Calculated properties

crystal  space group  functional  result
orthorhombic Hg2TeO5  Pna2_1  DFT (r2SCAN)  oxygen 2p occupation number per atom 5.1; normalized first moment of the occupied O 2p projected density of states about the VBM -2.68 eV
tetragonal La2MgIr3As4  P-4m2  DFT (r2SCAN)  lanthanum 5d occupation number per atom 2.2; DOS-weighted average of E − EF over occupied La 5d states -2.88 eV; lanthanum 4f occupation number per atom 0.2; DOS-weighted average of E − EF over occupied La 4f states -1.78 eV; iridium 5d occupation number per atom 8.0; DOS-weighted average of E − EF over occupied Ir 5d states -2.95 eV
Hf3Cu4Si2  P-62m  DFT (r2SCAN)  hafnium 5d occupation number per atom 3.3; DOS-weighted average of E − EF over occupied Hf 5d states -2.77 eV; copper 3d occupation number per atom 9.7; DOS-weighted average of E − EF over occupied Cu 3d states -3.60 eV; silicon 3p occupation number per atom 3.2; DOS-weighted average of E − EF over occupied Si 3p states -3.65 eV
orthorhombic LaRhIn2  Cmcm  DFT (r2SCAN)  indium 5s occupation number per atom 1.1; DOS-weighted average of E − EF over occupied In 5s states -6.15 eV; indium 5p occupation number per atom 2.0; DOS-weighted average of E − EF over occupied In 5p states -2.81 eV